First-principles data

## C interstitial near the polar-face interfaces of SiO2 on 4H-SiC, model 3, 4.9 Å deep in amorphous SiO2, counted from interface 1 (Si face (0001) of 4H-SiC), coordinated by 1 O and 1 Si at charge +2, by 1 O and 2 Si at charge -1
HISS results
remark: one site in one model; shallow levels aren't counted; includes a wider rearrangement of the stack; the defect moves or rebonds away from this site; its depth differs with its charge
stable charge with the Fermi level at the VBM of 4H-SiC: 2 e
stable charge with the Fermi level at the CBM of 4H-SiC: -1 e